Simulation summary

At the HSE06 on r2SCAN geometries level, an O atom (bonded to 3 In and 1 Zn at 2.02 to 2.39 Å) in amorphous In-Zn-O with In:Zn = 1:1 (defect-free, quenched sample 7) (remark: such values missed their lab check; a learned potential made the glass) shows a ¹⁷O quadrupole coupling C_Q (eQV_zz/h) of -2.52 MHz.
According to HSE06 on r2SCAN geometries, an O atom (bonded to 1 In, 1 Ga and 1 Zn; 3.75 Å from the defect) at interstitial H (charge -1; as a hydroxyl; nearest metals Zn at 2.2 Å, Ga at 2.2 Å, In at 2.7 Å, Zn at 2.8 Å and Ga at 3.1 Å) in amorphous InGaZnO_x (In/Ga/Zn molar ratio 1/2/1) (remark: such values missed their lab check; a learned potential made the glass; metals trap two of the electrons, and in HSE06 such forms are almost never as stable as charge +1) has a ¹⁷O quadrupole coupling C_Q (eQV_zz/h) of 4.10 MHz.
According to LAK on r2SCAN geometries, an O atom (bonded to 2 Ga and 1 Zn; 3.23 Å from the defect) (the higher in coupling of 2 such) at an O vacancy with one H 2.4 Å away (charge -1; as H on metal; the missing O was bonded to 1 Ga and 2 Zn; the metals nearest to the vacant site are Ga at 1.4 Å, Zn at 1.6 Å, Zn at 1.7 Å, Ga at 3.3 Å and Ga at 3.4 Å) in amorphous Ga-Zn-O with Ga:Zn = 1:1 (remark: such values missed their lab check; a learned potential made the glass; metals trap two of the electrons; the sign means little, as η is near 1) has a ¹⁷O quadrupole coupling C_Q (eQV_zz/h) of 5.22 MHz.
At the LAK on r2SCAN geometries level, an O atom (bonded to 3 Ga; 3.97 Å from the defect) at interstitial H (charge -1; as a hydroxyl; nearest metals Ga at 2.5 Å, Ga at 2.5 Å, Ga at 2.6 Å, Ga at 2.6 Å and Ga at 3.0 Å) in amorphous In-Ga oxide (In:Ga = 1:5) (remark: such values missed their lab check; a learned potential made the glass; metals trap two of the electrons, and in HSE06 such forms are almost never as stable as charge +1) shows a ¹⁷O quadrupole coupling C_Q (eQV_zz/h) of 6.39 MHz.
At the HSE06 on r2SCAN geometries level, an O atom (bonded to 3 Ga; 2.84 Å from the defect) at an O vacancy (charge +2; the missing O was bonded to 4 Ga; nearest metals Ga at 2.0 Å, Ga at 2.1 Å, Ga at 2.5 Å, Ga at 2.7 Å and Ga at 3.1 Å) in am-Ga2O3 (remark: such values missed their lab check; a learned potential made the glass) shows a ¹⁷O quadrupole coupling C_Q (eQV_zz/h) of 4.40 MHz.
According to DFT (r2SCAN), an O atom (bonded to 1 In and 2 Ga; to 1 In and 3 Ga without the defect; 2.14 Å from the defect) at an O vacancy holding two H (charge +2; as one H on metal and a hydroxyl; the missing O was bonded to 2 In and 2 Ga; nearest metals Ga at 2.0 Å, In at 2.3 Å, Ga at 2.3 Å, In at 3.0 Å and In at 3.3 Å) in amorphous In-Ga oxide (In:Ga = 1:1) (remark: such values missed their lab check; a learned potential made the glass) has a ¹⁷O quadrupole coupling C_Q (eQV_zz/h) of 4.13 MHz and an electric-field-gradient (EFG) asymmetry η of 0.49.
According to HSE06 on r2SCAN geometries, an O atom (bonded to 3 In; 3.60 Å from the defect) at an O vacancy (charge +2; the missing O was bonded to 2 In and 1 Ga; nearest metals Ga at 2.1 Å, In at 2.4 Å, In at 2.4 Å, Zn at 2.9 Å and In at 3.5 Å) in amorphous In-Ga-Zn oxide (In:Ga:Zn = 10:1:1) (remark: such values missed their lab check; a learned potential made the glass) has a ¹⁷O quadrupole coupling C_Q (eQV_zz/h) of 2.79 MHz.
According to DFT (r2SCAN), an O atom (bonded to 2 In and 2 Zn at 1.97 to 2.23 Å) in amorphous InGaZnO_x (In/Ga/Zn molar ratio 5/1/3) (defect-free, quenched sample 6) (remark: such values missed their lab check; a learned potential made the glass; the sign means little, as η is near 1) has a ¹⁷O quadrupole coupling C_Q (eQV_zz/h) of 1.92 MHz and an electric-field-gradient (EFG) asymmetry η of 0.95.
According to DFT (r2SCAN), an O atom (bonded to 3 In and 1 Zn; 3.21 Å from the defect) at an O vacancy holding one H (charge -1; as H on metal; the missing O was bonded to 2 In, 1 Ga and 1 Zn; nearest metals In at 2.0 Å, In at 2.2 Å, Zn at 2.5 Å, Ga at 3.0 Å and Zn at 3.1 Å) in amorphous InGaZnO_x (In/Ga/Zn molar ratio 2/1/3) (remark: such values missed their lab check; a learned potential made the glass; metals trap two of the electrons, and in HSE06 such forms are almost never as stable as charge +1) has a ¹⁷O quadrupole coupling C_Q (eQV_zz/h) of 2.78 MHz and an electric-field-gradient (EFG) asymmetry η of 0.77.
At the HSE06 on r2SCAN geometries level, an O atom (bonded to 4 In; 1.97 Å from the defect) at an O vacancy holding one H (charge +1; as H on metal; the missing O was bonded to 3 In and 1 Zn; nearest metals In at 1.8 Å, In at 2.0 Å, Zn at 2.2 Å, In at 2.4 Å and In at 3.4 Å) in amorphous In-Zn-O with In:Zn = 5:1 (remark: such values missed their lab check; a learned potential made the glass; includes a lasting rearrangement of the glass) shows a ¹⁷O quadrupole coupling C_Q (eQV_zz/h) of 2.62 MHz.
According to HSE06 on r2SCAN geometries, an O atom (bonded to 1 In and 2 Ga; 3.31 Å from the defect) at an O vacancy holding two H (charge +2; as one H on metal and a hydroxyl; the missing O was bonded to 3 Ga; nearest metals Ga at 1.8 Å, Ga at 2.3 Å, Ga at 2.7 Å, Ga at 3.0 Å and Ga at 3.0 Å) in amorphous In-Ga oxide (In:Ga = 1:2) (remark: such values missed their lab check; a learned potential made the glass) has a ¹⁷O quadrupole coupling C_Q (eQV_zz/h) of 4.83 MHz.
At the DFT (r2SCAN) level, an O atom (bonded to 4 In; 3.54 Å from the defect) at an O vacancy (charge 0; the missing O was bonded to 4 In; nearest metals In at 1.8 Å, In at 2.1 Å, In at 2.4 Å, In at 2.6 Å and In at 3.8 Å) in amorphous InGaZnO_x (In/Ga/Zn molar ratio 3/1/1) (remark: such values missed their lab check; a learned potential made the glass) shows a ¹⁷O quadrupole coupling C_Q (eQV_zz/h) of -1.88 MHz and an electric-field-gradient (EFG) asymmetry η of 0.72.
According to LAK on r2SCAN geometries, an O atom (bonded to 2 Ga and 1 Zn; 3.46 Å from the defect) at an O vacancy with one H 3.4 Å away (charge +1; as H on metal; the missing O was bonded to 2 Ga and 1 Zn; the metals nearest to the vacant site are Ga at 1.7 Å, Ga at 2.0 Å, Zn at 2.1 Å, Ga at 3.3 Å and Zn at 3.4 Å) in amorphous Ga-Zn-O with Ga:Zn = 2:1 (remark: such values missed their lab check; a learned potential made the glass) has a ¹⁷O quadrupole coupling C_Q (eQV_zz/h) of 5.16 MHz.
At the DFT (r2SCAN) level, an O atom (bonded to 3 Ga at 1.85 to 1.94 Å) in amorphous In-Ga-Zn oxide (In:Ga:Zn = 2:3:1) (defect-free, quenched sample 5) (remark: such values missed their lab check; a learned potential made the glass) shows a ¹⁷O quadrupole coupling C_Q (eQV_zz/h) of 6.55 MHz and an electric-field-gradient (EFG) asymmetry η of 0.53.
According to DFT (r2SCAN), an O atom (bonded to 1 In, 1 Ga and 2 Zn; 2.76 Å from the defect) at interstitial H (charge -1; as H on metal; nearest metals Zn at 1.6 Å, In at 1.9 Å, Ga at 2.5 Å, Ga at 3.0 Å and Ga at 3.4 Å) in amorphous InGaZnO_x (In/Ga/Zn molar ratio 1/1/2) (remark: such values missed their lab check; a learned potential made the glass; usually not the lowest form at this charge; includes a lasting rearrangement of the glass) has a ¹⁷O quadrupole coupling C_Q (eQV_zz/h) of -2.32 MHz and an electric-field-gradient (EFG) asymmetry η of 0.87.
At the HSE06 on r2SCAN geometries level, an O atom (bonded to 2 In and 1 Zn; 3.03 Å from the defect) at an O vacancy holding two H (charge 0; as two H on metals; the missing O was bonded to 1 In, 1 Ga and 2 Zn; nearest metals Ga at 1.6 Å, Zn at 1.9 Å, In at 2.5 Å, Zn at 2.7 Å and Zn at 3.4 Å) in amorphous InGaZnO_x (In/Ga/Zn molar ratio 4/2/3) (remark: such values missed their lab check; a learned potential made the glass) shows a ¹⁷O quadrupole coupling C_Q (eQV_zz/h) of 4.58 MHz.